Computed values

Compound & Space group & System & Functional & Remark & Result \\
\hline
bare CoSi2(111), ending in a Si-Co-Si trilayer & - & C atom (bonded to 3 H and N; one of 4 alike) of intact adsorbed Hf(NEtMe)4, coverage 0.91 per nm² & RPBE ΔSCF on r2SCAN+rVV10 geometries & its lab check passed, but had no case like this & C 1s binding energy (referenced to the Fermi level, calibrated to one measured line) 285.39 eV \\
Ru/Si-terminated CsCl-type RuSi(110) with one Ru atom replaced by Zn at a depth of 0.2 Å & - & - & RPBE on rescaled rev-vdW-DF2 geometries & the same calculation in rev-vdW-DF2 missed its lab check on pure metals & ΔE$_{sub}$ (Zn from Zn(s), Ru to Ru(s)) 1.11 eV; energy of the impurity at this site relative to the same kind of site 4.2 Å deep (negative means more stable here) -1.67 eV \\
Si-I & - & substitutional manganese ($\mathrm{Mn_{Si}}$), charge 0, spin 3/2, about C3v symmetry, nucleus: Si with 4 Si at 2.33 to 2.36 Å, 3.96 Å from the atom with the most spin, mean of 3 alike & r2SCAN on HSE06 geometries & may be spin-contaminated & net spin within the atom's Voronoi cell 0.016 electrons \\
Mo(110) with adsorbed CH$_{2}$C(O)CHCHCHCHCH & - & - & r2SCAN+rVV10//rev-vdW-DF2 & the same calculation in rev-vdW-DF2 missed its lab check & ΔE$_{f}$ (vs. CH$_{4}$(g), H$_{2}$O(g), H$_{2}$(g)) 4.51 eV \\
a-SiO$_{2}$ after densification & - & one NO molecule, at one cell's limiting aperture, a ring window of 9 Si and 9 O atoms, centered 2.04 Å from the closest atom of the undeformed glass, nearest contact N–O 2.23 Å & rev-vdW-DF2 on r2SCAN+rVV10 geometries & not checked against measurements; the glass is a bond-switching model; the search can miss sites where the gas takes an electron or reacts & activation energy for permeation, from the gas phase to the top of the easiest path through the glass 1.62 eV; diffusion activation energy E$_{D}$ (maximum along the most favourable pathway through the glass, measured from the most stable site) 1.71 eV \\
Si$_{2}$Cl$_{6}$(ads) → SiCl$_{2}$SiCl$_{3}$(ads) + Cl(ads) on TiSi(210) (Si termination, b < c < a setting) & - & - & rev-vdW-DF2 & DFT didn't follow the whole path; the saddle is mainly another motion than the bond's breaking & Si-Cl separation at the saddle point for the dissociating bond 2.29 Å; imaginary frequency of the transition state (magnitude, rigid slab) 28 cm^-1; q$_{Bader}$(ads) at the TS -0.75 e; ZPE correction to E$_{a}$,fwd -0.03 eV \\
hydroxylated wurtzite ZnO(0001) (5.6 bridging OH per nm²) with adsorbed AlCl3 & - & coverage 0.92 per nm², intact & r2SCAN+rVV10 & partly dissociated, with a bond stretched by over 18%; the slab has an unscreened polarization field; at best metastable, as a reacted form is lower in r2SCAN+rVV10; a bond of the surface opens & deformation energy of the surface 2.13 eV; E$_{def}$(adsorbate) 2.44 eV; E$_{int}$ between the deformed adsorbate and surface -8.52 eV; adsorption energy contribution from nonlocal vdW correlation -0.36 eV; zero-point energy change upon adsorption (ΔZPE) 0.04 eV; largest harmonic wavenumber of the adsorbed species 673 cm^-1 \\
free pair of neutral molybdenum and iridium atoms & - & minimum-energy electronic state among those found & scalar-relativistic r2SCAN & - & HOMO energy at 0.35 Å -3.61 eV; HOMO energy at 0.4 Å -2.86 eV; HOMO energy at 0.45 Å -2.50 eV; HOMO energy at 0.5 Å -3.56 eV; HOMO energy at 0.6 Å -2.52 eV; HOMO energy at 0.7 Å -3.79 eV \\
free pair of neutral chlorine and lutetium atoms & - & lowest state found, E(AB) − E(A) − E(B) & scalar-relativistic LDA & not checked against measurements & interaction energy at a separation of 0.3 Å 7060.6 eV; interaction energy at a separation of 0.35 Å 4708.5 eV; interaction energy at a separation of 0.4 Å 3258.5 eV; interaction energy at a separation of 0.45 Å 2300.2 eV; interaction energy at a separation of 0.5 Å 1643.0 eV; interaction energy at a separation of 0.6 Å 888.3 eV \\
amorphous InGaZnO4 & - & 14 non-hydroxyl O atoms (those within 4 Å of the defect) at interstitial H (charge +1; as a hydroxyl; nearest metals Ga at 2.4 Å, Ga at 2.6 Å, In at 2.7 Å, In at 2.8 Å and In at 2.8 Å) & r2SCAN meta-GGA & not checked against measurements; a learned potential made the glass; without the cell's charged background, about 0.2 eV higher per unit of positive charge & initial-state contribution to the mean oxygen 1s binding-energy shift from the same atoms in the absence of the defect 0.17 eV \\
CuAu-I ordered In$_{0.5}$Ga$_{0.5}$As & #115 & hydrogen–hydrogen complex ($\mathrm{H_{i}}$–$\mathrm{H_{i}}$), In and Ga in alternate (001) planes (the real alloy is mostly random), charge 0, atom: Ga with 4 As at 2.46 to 2.48 Å, 5.1 Å from the defect & HSE06 ΔSCF on r2SCAN geometries & such values missed their lab check, which had only other elements; one k-point can split like atoms by about 0.3 eV & Ga 2p core-electron binding energy shift (ΔCEBE) relative to the pristine lattice -0.04 eV \\
180-degree domain wall lying in (010) in ferroelectric Pca21 ZrO$_{2}$ & - & with the tetragonal pattern reversed and the polar layers shifted by half a cell, at +2% biaxial strain across the polar axis & LDA on r2SCAN+rVV10 geometries & not checked against measurements & domain wall energy density 257.9 mJ/m²; barrier for rigid one-step wall motion, O staying in its cation tetrahedron 332.9 mJ/m² \\
bare TiN(100) versus amorphous SiO2 with 4.1 OH per nm² & - & initial uptake of tricarbonyl(trimethylenemethane)ruthenium after the inhibitor butanal (100 Pa; a full layer wherever it stays), precursor at 10 Pa & transition-state theory on rev-vdW-DF2//r2SCAN+rVV10 (no better than guessing on published processes) & this method missed its lab check on sticking probabilities; first steps on ideal surfaces, not a film's selectivity; one patch of a glass that a learned potential made; the reference surface relaxed to a lower form; the slab has a lower form; this approach missed its lab check on selectivity; uptake on TiN(100) is rough & log₁₀ of the uptake-rate ratio of TiN(100) to SiO$_{2}$ at 150 °C -24.9 \\
Al_Ga-H complex near the a-HfO$_{2}$/a-InGaZnO$_{4}$ interface & - & at a depth of 6.4 Å in amorphous InGaZnO$_{4}$ from interface 1 & HSE06 hybrid DFT & one site in one model & M$_{tot}$ (spin) for charge state +1 0.00 Bohr magnetons \\
amorphous In-Ga-Zn-O (In:Ga:Zn = 2:1:1) & - & Ga atom (bonded to 4 O; 3.38 Å from the defect) at an O vacancy (charge 0; the missing O was bonded to 1 In, 1 Ga and 1 Zn; nearest metals Ga at 1.5 Å, In at 1.9 Å, Zn at 2.5 Å, Ga at 3.4 Å and Zn at 3.5 Å) & r2SCAN meta-GGA & not checked against measurements; a learned potential made the glass; with the core hole its sign may differ & Ga 1s binding energy shift in the initial-state approximation, relative to the Ga mean in the pristine film 0.13 eV; initial-state Ga 1s core-level binding energy shift relative to the same atom in the defect-free structure 0.04 eV \\
an isolated pair of neutral V atoms & - & lowest electronic state found, spin-unrestricted & scalar-relativistic r2SCAN & - & twice the total spin projection (2S_z) at 0.6 Å 0.00; twice the total spin projection (2S_z) at 0.7 Å 2; twice the total spin projection (2S_z) at 0.8 Å 0.00; twice the total spin projection (2S_z) at 0.9 Å 0.00; twice the total spin projection (2S_z) at 1 Å 0.00; twice the total spin projection (2S_z) at 1.1 Å 0.00 \\
the reactant complex of the gas-phase oxidative addition CoCp(CO) + SiH2Cl2 → Co(SiH2Cl)CpCl(CO) & - & triplet & ωB97X-V & - & net charge of the first reactant fragment from Hirshfeld population analysis -0.08 e; total spin population on the atoms of the first reactant 1.95 \\
S adatom at the Se surface of suspended single-layer Janus 2H-WSSe & - & - & r2SCAN+rVV10 & the same atoms are lower as another defect; not checked against measurements & binding energy of the free neutral atom to the sheet (positive if bound) 1.60 eV \\
amorphous Al$_{2}$O$_{3}$ with 7.2 OH/nm² & - & H2 adsorbed on a full inhibitor layer of ethanethiol (bound by EtSH + OH* → C2H5S* + H2O; 4.5 per nm²), cell footprint 1.11 nm² & HSE06-D3(BJ)//r2SCAN+rVV10 & r2SCAN+rVV10 missed its lab check on layers' densities and losses; one patch of a glass that a learned potential made; the slab has a lower form & E$_{ads}$ of the molecule (negative = bound) -0.06 eV \\
GaN & #186 & N vacancy at the threading screw (c-type) dislocation, pure screw, b = [0001] along its own line, minimum-energy core found, single defect in a cell 10.4 Å long along the line & HSE06 on r2SCAN geometries & not checked against measurements & most stable charge state at the dislocation core with the Fermi level at mid-gap 1 e; thermodynamically stable defect charge state in bulk, midgap Fermi level 1 e; Fermi level above the bulk VBM at which the defect at the core changes between charge states +1 and 0 2.12 eV; Fermi level above the bulk VBM at which the defect at the core changes between charge states 0 and -1 2.24 eV; charge transition level ε(+3/+1) in the bulk, relative to the VBM 0.42 eV; charge transition level ε(+1/0) in the bulk, relative to the VBM 3.10 eV \\
aqueous cleavage of the Si-F bond of Si(OH)3-F by water (helped by NH4⁺) & - & associative attack at 1 molar etchant, with 3 more water molecules included explicitly & ωB97M-V/SMD//B3LYP-D4 & this method missed its lab check & gas-phase electronic component of the free-energy barrier at 25 °C 14.3 kJ mol⁻¹; implicit solvation term in ΔG‡ (25 °C) -8.7 kJ mol⁻¹; zero-point energy contribution to the Gibbs free energy of activation at 25 °C 11.1 kJ mol⁻¹; thermal enthalpy contribution to the Gibbs free energy of activation at 25 °C -6.8 kJ mol⁻¹; entropic component of the activation free energy (−TΔS, 25 °C) 65.5 kJ mol⁻¹ \\
aqueous cleavage of the Sn-O bond of Sn(OH)3-OIn(OH)2(H2O) (a cluster model of an oxide of In, Ga, Zn or Sn, such as IGZO or ITO) by HF & - & 3 extra explicit H2O, [etchant] = 1 M, incoming ligand coordinates to the metal first & ωB97M-V/SMD//B3LYP-D4 & this method missed its lab check; the metal has fewer neighbors than in many solids, so may react far more easily than its film; the metal may hold too few waters; ωB97M-V's barriers on metals are below measured ones; forms with a further bridge, which can be much lower, were left out & maximum Gibbs energy rise from the reactants or any minimum to a later transition state at 25 °C 52.8 kJ mol⁻¹; log10 of the Eyring rate constant per bond (s⁻¹) at 25 °C and 1 M etchant 3.5 \\
C$_{2}$H$_{6}$ on clean Cu$_{2}$O(111) & - & non-dissociative adsorption, θ = 0.81 nm⁻² & ωB97M-V//r2SCAN+rVV10 & - & adsorption energy (negative if bound) -0.57 eV \\
NiSi(010) (clean surface, Pnma indexing, b = shortest axis) & - & C atom (bonded to O and 2 C, and to Si of the surface) of intact adsorbed acetone, surface coverage 0.89 nm⁻² & r2SCAN ΔSCF on r2SCAN+rVV10 geometries & its lab check passed, but had no case like this; the thin slab distorts; the surface is metastable, as it has a lower form & C 1s binding energy (referenced to the Fermi level, calibrated to one measured line) 285.35 eV \\